First-principles data

CoPd2Fe (P2/m)
functional: PET-OMat-S (machine-learned potential)
lowest Γ-point phonon frequency excluding acoustic modes (imaginary reported as negative): 39.19 cm⁻¹

CaMgBiF (P4/nmm)
functional: PET-MAD-S 1.6 (machine-learned potential)
lowest Γ-point phonon frequency excluding acoustic modes (imaginary reported as negative): 68.78 cm⁻¹